Within RPBE//r2SCAN+rVV10, the reaction SiCl3* + H* → SiCl2* + HCl(g) (elimination from an adsorbed fragment; the group's Cl leaves with the other site's H) at neighbouring atoms of two dimers in one row (Si-SiCl3 and Si-H) on otherwise H-covered Si(001)-2×1 (2.36 nm² cell) (remark: not checked against measurements; a lower path may exist; the path's product lies well above the lowest) is found to have a reverse activation energy from the adsorbed products of -0.04 eV and a max(Ej − Ei) over all states i and later states j of the reaction path, including the desorbed state of 3.08 eV.